reaction 2 Ni(EtCp)2(g) + SiCl4(g) + 4 H2(g) → Ni2Si(s) + 4 EtCpH(g) + 4 HCl(g), EtCpH: 1-ethylcyclopentadiene by ωB97M-V with measured sublimation enthalpies and rev-vdW-DF2's formation energy of the solid (remark: this method missed its lab check) => ΔH_rxn(298 K) -0.15 eV
the reaction Ru(Me-amd)2(CO)2(g) + Si2H6(g) → Ru(s) + 2 SiH3N(C(CH3)(NCH3))(CH3)(g) + 2 CO(g), Me-amd: N,N'-dimethylacetamidinate by ωB97M-V with measured sublimation enthalpies (remark: this method missed its lab check) => ΔH_rxn(298 K) -0.71 eV
reaction Ta(N(CH3)2)5(g) + 3/2 [AlH(CH3)2]3(g) → Al3Ta(s) + 3/2 Al(CH3)3(g) + 5 CH3NCH2(g) + 5/2 H2(g) + 9/2 CH4(g) by ωB97M-V with measured sublimation enthalpies and rev-vdW-DF2's formation energy of the solid (remark: this method missed its lab check) => ΔH_rxn(298 K) 4.23 eV
reaction Ni(iPr-dad)2(g) + 2 SiH4(g) → NiSi2(s) + 8/3 CH3C(CH2)NH2(g) + 4/3 CH2CNH(g) + 8/3 C2H4(g) + 10/3 H2(g), iPr-dad: 1,4-diisopropyl-1,4-diazabutadiene by ωB97M-V with measured sublimation enthalpies and rev-vdW-DF2's formation energy of the solid (remark: this method missed its lab check) => ΔH_rxn(298 K) 2.49 eV
reaction TaCl5(g) + 9/2 SiH3CH3(g) → TaSi2(s) + 5/2 SiCl2(g) + 27/4 H2(g) + 9/2 CH3(g) by CCSD(T) with measured sublimation enthalpies and rev-vdW-DF2's formation energy of the solid => ΔH_rxn(298 K) 10.79 eV
the reaction Co(Me-amd)2(g) + Al(CH3)3(g) → CoAl(s) + 2 CH3CN(g) + 5/2 C2H4(g) + 2 HCN(g) + 9/2 H2(g), Me-amd: N,N'-dimethylacetamidinate by ωB97M(2) with measured sublimation enthalpies and rev-vdW-DF2's formation energy of the solid (remark: the same calculation in ωB97M-V missed its lab check) => ΔH_rxn(298 K) 3.92 eV
reaction Ni(PF3)4(g) + 2 SiH3Cl(g) → NiSi(s) + 4 PF3(g) + SiCl2(g) + 3 H2(g) by CCSD(T) with measured sublimation enthalpies and rev-vdW-DF2's formation energy of the solid => ΔH_rxn(298 K) 2.04 eV
the reaction Rh(acac)(cod)(g) + 53/2 N2O(g) → Rh(s) + 13 CO2(g) + 7 H2(g) + 53/2 N2(g) + 5/2 H2O(g), acac: acetylacetonate, cod: 1,5-cyclooctadiene by ωB97M(2) with measured sublimation enthalpies (remark: the same calculation in ωB97M-V missed its lab check) => ΔH_rxn(298 K) -78.66 eV